Crystal; Space group; Case; Method; Remark; Result
MgO; Fm-3m; Ga on Mg's site next to Ti on Mg's site, charge 0, spin 1/2, about C2v symmetry, nucleus: O with 5 Mg at 2.09 to 2.13 Å and 1 Ti at 2.34 Å, 2.34 Å from the atom with the most spin, mean of 2 alike; r2SCAN on HSE06 geometries; this charge is never the stable one; "quadrupole coupling eQVzz/h of ¹⁷O -0.79 MHz; net spin on the atom (in its Voronoi cell) 0.006 electrons"
HfZrO4; Pc; W on Hf's site, polar orthorhombic phase, Hf and Zr in alternate (001) planes, charge -1, spin 3/2, about C1 symmetry, nucleus: O with 2 Zr at 2.01 to 2.14 Å and 1 W at 2.06 Å, 2.06 Å from the atom with the most spin; HSE06; the sign means little, as η is near 1; "quadrupole coupling eQVzz/h of ¹⁷O -2.24 MHz; field-gradient asymmetry η 0.92"
monoclinic ZrO2; P21/c; Ru on Zr's site, charge -1, spin 1/2, about C1 symmetry, nucleus: O with 1 Ru at 2.00 Å and 2 Zr at 2.05 to 2.08 Å, 2.0 Å from the atom with the most spin; r2SCAN on HSE06 geometries; -; "quadrupole coupling eQVzz/h of ¹⁷O -3.54 MHz; net spin on the atom (in its Voronoi cell) 0.024 electrons"
monoclinic hafnia; P21/c; Ti_Hf–Lu_Hf pair, charge +1, spin 1, about C1 symmetry, nucleus: O with 2 Hf at 2.13 to 2.21 Å and 1 Lu at 2.30 Å, 5.09 Å from the atom with the most spin; r2SCAN on HSE06 geometries; -; "quadrupole coupling eQVzz/h of ¹⁷O -11.1 MHz; net spin on the atom (in its Voronoi cell) 0.650 electrons"
hafnon (hafnium orthosilicate); -; V_Hf–F_O pair, charge 0, spin 1/2, about C1 symmetry, nucleus: O with 1 Si at 1.63 Å and 2 Hf at 2.11 to 2.28 Å, 2.82 Å from the atom with the most spin; r2SCAN on HSE06 geometries; this charge is never the stable one; "quadrupole coupling eQVzz/h of ¹⁷O 2.81 MHz; net spin on the atom (in its Voronoi cell) 0.028 electrons"
α-aluminum oxide; -; Ge_Al–F_O pair, charge +1, spin 1/2, about C1 symmetry, nucleus: O with 1 Ge at 1.88 Å and 3 Al at 1.89 to 2.05 Å, 1.88 Å from the atom with the most spin; PBEsol on HSE06 geometries; "this charge is never the stable one; the sign means little, as η is near 1"; quadrupole coupling eQVzz/h of ¹⁷O 2.85 MHz
wurtzite zinc(II) oxide; P63mc; Na_Zn–Cu_Zn pair, charge 0, spin 1, about Cs symmetry, nucleus: O with 1 Cu at 1.84 Å, 2 Zn at 1.97 Å and 1 Na at 2.25 Å, 1.84 Å from the atom with the most spin; r2SCAN on HSE06 geometries; the sign means little, as η is near 1; quadrupole coupling eQVzz/h of ¹⁷O -3.83 MHz
hexagonal lanthana; -; point defect Fe_La, charge +3, spin 2, about C1 symmetry, nucleus: O with 1 Fe at 1.70 Å and 3 La at 2.65 to 2.94 Å, 1.7 Å from the atom with the most spin; r2SCAN on HSE06 geometries; "this charge is never the stable one; a lower, rearranged state exists"; "quadrupole coupling eQVzz/h of ¹⁷O -5.80 MHz; net spin on the atom (in its Voronoi cell) 0.206 electrons"
4H-silicon carbide; P63mc; O_C–Ge_Si pair, 4H polytype, charge +1, spin 1/2, on the hexagonal site of C and the quasi-cubic site of Si, about Cs symmetry, nucleus: O with 3 Si at 1.83 to 1.85 Å, part of the defect, 2.56 Å from the atom with the most spin; r2SCAN on HSE06 geometries; -; "quadrupole coupling eQVzz/h of ¹⁷O 6.28 MHz; net spin on the atom (in its Voronoi cell) 0.121 electrons"
rutile GeO2; P42/mnm; Hg on Ge's site, charge 0, spin 1, about D2h symmetry, nucleus: O with 3 Ge at 1.87 to 1.91 Å, 4.45 Å from the atom with the most spin, mean of 8 alike; r2SCAN on HSE06 geometries; -; "quadrupole coupling eQVzz/h of ¹⁷O 7.77 MHz; net spin on the atom (in its Voronoi cell) 0.015 electrons"
tetragonal ZrSiO4 (zirconium orthosilicate); I41/amd; N_O–Al_Si pair, charge +3, spin 1/2, about C1 symmetry, nucleus: O with 1 Si at 1.63 Å and 2 Zr at 2.16 to 2.23 Å, 3.17 Å from the atom with the most spin; r2SCAN on HSE06 geometries; -; "quadrupole coupling eQVzz/h of ¹⁷O -2.21 MHz; net spin on the atom (in its Voronoi cell) 0.006 electrons"
rutile stannic oxide; -; point defect Ru_Sn, charge +1, spin 3/2, about D2h symmetry, nucleus: O with 3 Sn at 2.04 to 2.08 Å, 3.79 Å from the atom with the most spin, mean of 4 alike; r2SCAN on HSE06 geometries; -; "quadrupole coupling eQVzz/h of ¹⁷O 6.49 MHz; net spin on the atom (in its Voronoi cell) 0.016 electrons"